WMo3N4 [P-3m1], +4.5% biaxial strain in the (0001) plane; DFT (PBE); density of states within about 0.2 eV of the Fermi level 0.442 states/eV per atom; energy relative to the unstrained cell 77.09 meV/atom; mean in-plane stress, positive in tension 25.32 GPa